Calculated properties

the gas-phase reaction TiHBr3 + H2 → TiH2Br2 + HBr was studied in collision-limit rate theory on ωB97M-V//ωB97X-D3(BJ) (remark: this method missed its lab check on rates; no saddle was found, and the real rate may be far lower), where its log10 of an upper bound on the rate constant in cm³ molecule⁻¹ s⁻¹ (100 °C, high-pressure limit) equals -32.3, its log10 of an upper bound on the rate constant in cm³ molecule⁻¹ s⁻¹ (200 °C, high-pressure limit) equals -27.0, its log10 of an upper bound on the rate constant in cm³ molecule⁻¹ s⁻¹ (300 °C, high-pressure limit) equals -23.6 and its log10 of an upper bound on the rate constant in cm³ molecule⁻¹ s⁻¹ (400 °C, high-pressure limit) equals -21.2.